{"compound": "unmodified nickel (111)", "system": "ordered monolayer of the amine C12H27N (R-NH2 → RNH2*, R = dodecyl), coverage 3.85 molecules nm⁻², 1 per surface cell", "method": "rev-vdW-DF2", "gauche defect count of the molecular tails [per cell]": 0, "mean number of adsorbate–substrate bonds [per molecule]": 1, "adsorbate–surface N–Ni bond length [Å]": 2.05}
{"compound": "reaction ZrCpCl3* + Si* → ZrCpCl2* + SiCl* on Si-terminated ZrSi2(021) (axes c < a < b)", "method": "harmonic transition-state theory on RPBE//rev-vdW-DF2", "log10(k_f/s⁻¹) at 200 °C, per site at unit coverages": 7.0, "log10(k_f/s⁻¹) at 300 °C, per site at unit coverages": 7.9, "log10(k_f/s⁻¹) at 400 °C, per site at unit coverages": 8.5, "300 °C reverse rate constant per site at unit coverages, log10(k/s⁻¹)": 2.4}
{"compound": "a-Si2N2O slab carrying 1.7 NH2, 3.4 OH and 3.4 NH per nm² of surface", "system": "etch step (*NH)2(*O)Si(OH) + HF(g) + HF(g) → (*NH)2SiF(OH) + *OH + HF(g) (HF breaking the Si-O back bond, with a second HF as the proton's relay), Si site with initial bond lengths Si-O 1.62, 1.66 Å and Si-N 1.70, 1.73 Å, breaking the 1.66 Å bond, 1.18 nm² cell", "method": "rev-vdW-DF2//r2SCAN+rVV10", "remark": "not checked against measurements; one patch of a glass that a learned potential made; one site of one small amorphous model; the surface is metastable, as it has a lower form", "energy change on co-adsorbing the two unreacted molecules (negative means bound) [eV]": -1.70, "overall reaction energy at the best site identified (reactants and products both separated) [eV]": -0.81}
{"compound": "amorphous In-Zn-O with In:Zn = 1:2", "system": "O atom (neighbours Zn at 2.05 Å (which has 4 O), In at 2.09 Å (4 O), In at 2.11 Å (5 O); 2.55 Å from the defect) at an O vacancy holding two H (charge 0; as two H on metals; the missing O was bonded to 2 In and 1 Zn; nearest metals Zn at 1.8 Å, In at 1.9 Å, In at 2.4 Å, In at 3.1 Å and Zn at 3.6 Å)", "method": "r2SCAN ΔSCF", "remark": "not checked against measurements; a learned potential made the glass", "E_B(O 1s) − ⟨E_B(O 1s, defect-free film)⟩ [eV]": 0.36}
{"compound": "interstitial Co in amorphous Hf2Si2O5N2", "system": "total cell charge 0, mean over cells of the lowest-energy site", "method": "r2SCAN+rVV10 on r2SCAN geometries", "remark": "not checked against measurements; a learned potential made the glass", "heat of solution relative to bulk Co [eV]": 1.75, "dissolution energy with respect to a free Co atom [eV]": -3.14}
{"compound": "ZrCl4 adsorbed on the clean IrO2(110) surface", "system": "molecular adsorption, coverage 0.83 nm⁻²", "method": "rev-vdW-DF2", "remark": "partly dissociated, with a bond stretched by over 18%; the thin slab distorts; at best metastable, as a reacted form is lower in r2SCAN+rVV10", "shortest bond length between an Zr atom of the adsorbate and an O atom of the surface [Å]": 2.12}
{"compound": "ordered Ga0.75Al0.25P", "space_group": "P-43m", "system": "Mo incorporated on the Al sublattice (MoAl), ordered alloy, under the most favorable growth conditions for the defect, Δμ_Mo = -0.47 eV and Δμ_Al = -0.55 eV relative to the elemental phases", "method": "r2SCAN with HSE06 band edges", "remark": "not checked against measurements", "formation energy at the VBM for charge state -3 [eV]": 9.73, "ΔH_f (E_F = E_VBM + E_g/2) [eV]": 2.78}
{"compound": "hydroxylated monoclinic ZrO2(001) surface bearing 7.5 bridging OH per nm²", "system": "reaction O-Ti(OiPr)3* + H2O → O-Ti(OH)(OiPr)2* + iPrOH (co-reactant's ligand exchange; following O-H* + Ti(OiPr)4 → O-Ti(OiPr)3* + iPrOH; the grafted Ti is bonded to two O and one OH of the surface), 1.07 nm² surface cell", "method": "r2SCAN+rVV10", "remark": "not checked against measurements", "binding energy of the reactant to the surface (negative if bound) [eV]": -0.99, "net energy change from isolated reactants to isolated products [eV]": 0.30, "reaction energy from isolated reactants to adsorbed products (before desorption) [eV]": -0.78, "energy cost of releasing the product molecule from the surface into the gas phase [eV]": 1.08}